crystal; space group; method; density of states within about 0.4 eV of the Fermi level [states/eV per atom]
Au4Sn2BiSb; Fmmm; rMS-RPBEl; 0.457